Calculated properties

According to r²SCAN, Na5PdSb2 (space group R-3m) has a crystallographic density D_x of 3.65 g/cm³, a formation energy ΔE_cp relative to the most competing phases of 71 meV per atom, a crystal binding energy relative to isolated atoms of 2.30 eV atom⁻¹ and a total density of states (TDOS) at E_F of 0.36 per eV per atom. According to r²SCAN, TiAuAl (space group P63/mmc) has an rms Fermi velocity of 3.02 10⁵ m/s. According to r²SCAN, TiV2B4C (space group R-3m) has an ω_max(Γ) without LO-TO splitting of 929 1/cm, a frequency of the lowest-lying optical mode of 205 1/cm and a root-mean-square vibrational frequency of 535 1/cm. According to HSE06, KNa2GaO3 (space group Pnma) has a calculated smallest direct band-gap energy E_g,dir of 4.31 eV. At the r²SCAN level, Ca3TlO (space group Pm-3m) shows a crystallographic density D_x of 4.97 g/cm³, a formation energy ΔE_cp relative to the most competing phases of 1 meV per atom, a crystal binding energy relative to isolated atoms of 3.79 eV atom⁻¹ and a total density of states (TDOS) at E_F of 0.48 per eV per atom. At the r²SCAN level, ThBe2Ge2 (space group P-3m1) shows a net magnetization of 0.0 Bohr magnetons per atom. At the PBEsol level, orthorhombic CaMoO3 shows an E_f of -2.5 eV atom⁻¹. In the lab, it shows a formation enthalpy of -296 kcal/mol (298 K). According to r²SCAN+rVV10, Ag2TeS3 (space group Cc) has an E_f of -0.1 eV atom⁻¹. At the r²SCAN+rVV10 level, La2Al2Cl (space group R-3m) shows a net magnetization of 0.0 Bohr magnetons per atom. According to AMSET in r²SCAN with spin-orbit coupling, ordered CuI0.5Br0.5 (space group P-4m2) (temperature: 300, carriers: holes, doping: 19) has a p-type carrier mobility at 300 K computed with AMSET of 13 cm² V⁻¹ s⁻¹, a Seebeck coefficient calculated with AMSET at 300 K and a hole concentration of 10¹⁹ cm⁻³ of 364 μV/K and a maximum p-type power factor at 300 K from AMSET of 14.6 μW/(cm K²). At the vdW-DF-cx level, ordered GaSe0.75S0.25 (space group P3m1) shows an E_f of -0.6 eV atom⁻¹. At the r²SCAN+rVV10 level, Sr2Pb (space group Pnma) shows a hole effective mass in the heaviest direction of 1.60 m0, a separation ΔE between the top valence band and the next lower band at the hole band edge of 0.32 eV, a minimum energy separation to the next conduction band for states near the CBM of 0.00 eV, a minimum splitting between the top two valence bands near the VBM of 0.23 eV, a larger of the average electron and hole effective masses of 0.26 m0 and an electron–hole directional contrast of 24.6.